According to HSE06 on r2SCAN geometries, an O atom (bonded to 1 In, 1 Ga and 1 Zn; to 2 In, 1 Ga and 1 Zn without the defect; 3.98 Å from the defect) at an O vacancy holding one H (charge -1; as H on metal; the missing O was bonded to 2 In and 1 Zn; nearest metals In at 1.9 Å, In at 2.0 Å, In at 2.6 Å, Ga at 3.2 Å and Ga at 3.3 Å) in amorphous InGaZnO4 cooled from the melt at 270 K/ps (remark: such values missed their lab check; a learned potential made the glass; metals trap two of the electrons, and in HSE06 such forms are almost never as stable as charge +1; includes a lasting rearrangement of the glass) has a ¹⁷O QCC (C_Q) of 2.69 MHz. According to r2SCAN with semicore states, an O atom (bonded to 1 In, 1 Ga and 1 Zn at 1.83 to 2.08 Å) (the higher in coupling of 2 such) in amorphous 2:1:1 indium-gallium-zinc oxide (quenched, defect-free, sample ID 5) (remark: such values missed their lab check; a learned potential made the glass) has a ¹⁷O QCC (C_Q) of 5.33 MHz. At the LAK on r2SCAN geometries level, an O atom (bonded to 2 Ga and 1 Zn; 2.90 Å from the defect) at an O vacancy holding one H (charge -1; as H on metal; the missing O was bonded to 1 In, 1 Ga and 1 Zn; nearest metals Ga at 2.1 Å, Zn at 2.3 Å, Zn at 3.1 Å, In at 3.4 Å and Zn at 3.5 Å) in amorphous 1:3:6 indium-gallium-zinc oxide (remark: such values missed their lab check; a learned potential made the glass; it may ionize in a larger cell; metals trap two of the electrons, and in HSE06 such forms are almost never as stable as charge +1) shows a ¹⁷O QCC (C_Q) of 4.20 MHz. At the LAK on r2SCAN geometries level, an O atom (bonded to 1 In and 2 Ga at 1.81 to 2.16 Å) in a-InGaO (In:Ga = 1:5) (quenched, defect-free, sample ID 1) (remark: such values missed their lab check; a learned potential made the glass) shows a ¹⁷O QCC (C_Q) of 5.95 MHz.